DFT results

1. SiO2(101) (α-cristobalite, NH2 coverage 4.9 nm⁻²), butanethiol adsorbed, 1.63 nm² slab cell, gas phase at 10 Pa: transition-state theory on r²SCAN+rVV10 (remark: not checked against measurements; the slab has a lower form; the surface is metastable, as it has a lower form) log₁₀ of the equilibrium fractional surface coverage of the undissociated molecule at 250 °C, reactions excluded -7.4
2. amorphous Al2O3 with 7.2 OH per nm², (1,3-cyclohexadiene)(p-cymene)ruthenium adsorbed, 1.11 nm² cell, gas at 10 Pa: transition-state theory on r²SCAN+rVV10 (remark: not checked against measurements; includes a surface proton's move; one patch of a glass that a learned potential made; the slab has a lower form) log₁₀ of the equilibrium fractional surface coverage of the undissociated molecule at 250 °C, reactions excluded -3.2
3. bare W(110), tricarbonyl(trimethylenemethane)ruthenium adsorbed on a full inhibitor layer of acetylacetone (enol) (bound by Hacac → C5H7O2* + ½ H2; 2.7 per nm²), 1.48 nm² cell, gas at 10 Pa: transition-state theory on optB88-vdW//r²SCAN+rVV10 (remark: not checked against measurements; with estimated vibrations) log₁₀ of the equilibrium fractional surface coverage of the undissociated molecule at 250 °C, reactions excluded -8.9
4. amorphous Si3N4 with 4.3 NH2 and 4.3 NH per nm², methoxytrimethylsilane adsorbed, 1.16 nm² cell, gas at 10 Pa: transition-state theory on HSE06-D3(BJ)//r²SCAN+rVV10 (remark: not checked against measurements; one patch of a glass that a learned potential made; the slab has a lower form) log₁₀ of the equilibrium fractional surface coverage of the undissociated molecule at 250 °C, reactions excluded -6.6